Calculations on a surface Ru atom (bonded to 9 Ru, and to W of the adsorbate; 1.3 Å below the adsorbate-free surface's top heavy atom) beside reacted WCl6 (split into Cl4W (on O and Ru) and 2 × Cl (on Ru)) on Ru(0001), with a quarter layer of O in hcp hollows (2×2) (coverage 0.99 per nm²) with r²SCAN+rVV10 (remark: other products may be lower) yield a smallest bond length d(Ru–Ru) of 2.51 Å, a maximum Ru–Ru bond length of 2.75 Å and a Ru–W(ads) bond length of 2.53 Å.